compound	symmetry	case	method	result
Cr3Si-type Mo3Si	-	Pd-for-Si substitution, 1 of 8 replaced	r²SCAN+rVV10	mean density of states in a window of roughly ±0.4 eV centred on E_F 0.458 states/eV per atom
tetragonal NiAsO4	I4_1md, tetragonal	-	PBEsol	largest local spin magnetic moment μ_spin 0.794 Bohr magnetons